Simulation summary

crystal	symmetry	system	theory	remark	ΔE vs. Cmmm order [meV per atom]
HfTa	I4_1/amd	-	r²SCAN	doubtful: it includes the strain energy of another functional's geometry	0.996
ReMoO6	P6/mmm	-	GGA-PBE	doubtful	9.366
AlN4Y3	Cmmm	Imma order	WC	doubtful: it includes the strain energy of another functional's geometry	0.001
ordered MgS0.5Se0.25Te0.25	Imma	Imma order with 62% unlike pairs	LAK	doubtful: it includes the strain energy of another functional's geometry	-19.57
ordered Hf0.25Zr0.5Ti0.25N	Imma	Imma order with 46% unlike pairs	r²SCAN	doubtful: it includes the strain energy of another functional's geometry	-16.62
ordered Ge0.25Si0.75O2	Immm	-	DFT-LDA	doubtful: it includes the strain energy of another functional's geometry	3.497
Mg3ZnF8	Immm	-	HSE	doubtful: it includes the strain energy of another functional's geometry	0.562
CN2Ti3	Fmmm	-	LDA (VWN)	doubtful: it includes the strain energy of another functional's geometry	3.337
ordered Sn0.25Si0.75O2	Immm	-	r²SCAN	doubtful: it includes the strain energy of another functional's geometry	10.64
Na3RbF4	Cmmm	Imma order with 42% unlike pairs	SevenNet-0 (machine-learned potential)	-	0.000
ordered Mg0.5Zn0.5O	C2/m	-	SevenNet-l3i5 (machine-learned potential)	-	-1.974
B2 WMo	Pm-3m	-	WC	doubtful: it includes the strain energy of another functional's geometry	-8.403
VW	Pm-3m	-	GGA-PBEsol	doubtful	-7.189
TiNb	I41/amd	-	TPSS	doubtful: it includes the strain energy of another functional's geometry	-0.194
MoTa	R-3m	-	EAM (force field)	-	5.615
HfNb3O8	Imm2	-	GGA-PBE	doubtful: it includes the strain energy of another functional's geometry	-48.11
LaN4Sc3	Cmmm	Imma order with 42% unlike pairs	HSE06+D3(BJ)	-	0.000
TaW	I4_1/amd	-	DFT-LDA	doubtful: it includes the strain energy of another functional's geometry	0.886